First-principles data

Substitutional erbium in cubic diamond (C) (charge -1) was studied in r2SCAN + T-matrix (remark: not checked against measurements), where its resonant phonon-scattering frequency equals 3.0 THz.
Within PBEsol (partly with r2SCAN force constants) + T-matrix, substitutional zinc on the aluminum site (ZnAl) in zinc-blende AlAs (No. 216) (defect charge of -1) (remark: not checked against measurements; the defect's scattering is probably a little low; a weak resonance can come from the cell's size) is found to have a resonant phonon-scattering frequency of 2.0 THz.
Substitutional zinc on the silicon site (ZnSi) in 4H-SiC (No. 186) (4H, hexagonal Si site, charge state -2) was studied in PBEsol (partly with r2SCAN force constants) + T-matrix (remark: not checked against measurements; the defect's scattering is probably a little low; a weak resonance can come from the cell's size; from a small supercell, whose images affect the defect strongly), where its resonant phonon-scattering frequency equals 5.2 THz.
Oxygen at an interstitial site (Oᵢ) in w-AlN (zero net charge) was studied in r2SCAN + T-matrix (remark: not checked against measurements), where its resonant phonon-scattering frequency equals 5.0 THz.
Within HSE06 (partly with r2SCAN force constants) + T-matrix, silicon at an interstitial site (Siᵢ) in zinc-blende BN (zero net charge) (remark: not checked against measurements; from a small supercell, whose images affect the defect strongly) is found to have a resonant phonon-scattering frequency of 5.3 THz.
Within PBEsol (partly with r2SCAN force constants) + T-matrix, substitutional lead on the gallium site (PbGa) in wurtzite GaN (No. 186) (defect charge of +1) (remark: not checked against measurements; the defect's scattering is probably a little low; a weak resonance can come from the cell's size; from a small supercell, whose images affect the defect strongly) is found to have a resonant phonon-scattering frequency of 2.7 THz.
Substitutional indium on the beryllium site (InBe) in wurtzite BeO (No. 186) (defect charge of +1) was studied in HSE06 (partly with r2SCAN force constants) + T-matrix (remark: not checked against measurements; the defect's scattering is probably a little low; a weak resonance can come from the cell's size; from a small supercell, whose images affect the defect strongly), where its resonant phonon-scattering frequency equals 3.5 THz.
Within PBEsol (partly with r2SCAN force constants) + T-matrix, ruthenium at a substitutional site (RuSi) in diamond cubic Si (No. 227) (zero net charge) (remark: not checked against measurements; from a small supercell, whose images affect the defect strongly) is found to have a resonant phonon-scattering frequency of 2.4 THz.
Within HSE06 (partly with r2SCAN force constants) + T-matrix, S on N's site in beta-Si3N4 (P63/m) (2c (on the threefold axis) N site, charge +1) (remark: not checked against measurements; the defect's scattering is probably a little low; a weak resonance can come from the cell's size; this method makes the pure crystal's conductivity far too high) is found to have a resonant phonon-scattering frequency of 5.2 THz.
Within r2SCAN + T-matrix, substitutional gallium on the boron site (GaB) in cubic BAs (zero net charge) (remark: not checked against measurements) is found to have a resonant phonon-scattering frequency of 3.6 THz.
Ge on In's site in zinc-blende InAs (F-43m) (charge +1) was studied in r2SCAN + T-matrix (remark: not checked against measurements; the defect's scattering is probably a little low; a weak resonance can come from the cell's size; the host's gap nearly or wholly closes in this functional), where its resonant phonon-scattering frequency equals 2.4 THz.
Phosphorus at an interstitial site (Pᵢ) in diamond-cubic Ge (defect charge of +1) was studied in HSE06 (partly with r2SCAN force constants) + T-matrix (remark: not checked against measurements; from a small supercell, whose images affect the defect strongly), where its resonant phonon-scattering frequency equals 1.1 THz.
Within HSE06 (partly with r2SCAN force constants) + T-matrix, I on As's site in zinc-blende GaAs (F-43m) (charge +2) (remark: not checked against measurements; the defect's scattering is probably a little low; a weak resonance can come from the cell's size) is found to have a resonant phonon-scattering frequency of 3.6 THz.
The O vacancy in ZnInGaO₄ (No. 160) (ordered cell, site: O (nearest neighbors 1 Ga, 3 In), charge state: 0) was studied in HSE06 (partly with r2SCAN force constants) + T-matrix (remark: not checked against measurements; the real, disordered material conducts heat much less well; a lower structure may have been missed; this charge state may not be the stable one), where its resonant phonon-scattering frequency equals 2.1 THz.